Simulation summary

compound	symmetry	theory	computed bandgap energy [eV]
ordered Ga₀.₂₅Al₀.₇₅As₀.₂₅Sb₀.₇₅	R3m, #160	optB88-vdW	0.2